DFT results

When P42/mnm TaO2(100) on Pm-3m CsPbCl3(110) is calculated with r2SCAN+rVV10 (remark: this method failed a lab check: work of separation), the W_sep is 0.705 J/m2. When R-3c Al2O3(01-12) on Pnma YAlO3(110) is calculated with r2SCAN+rVV10, the W_sep is 2.30 J/m2, the minimum interfacial distance is 1.77 Å and the interfacial dipole shift is 1.04 eV.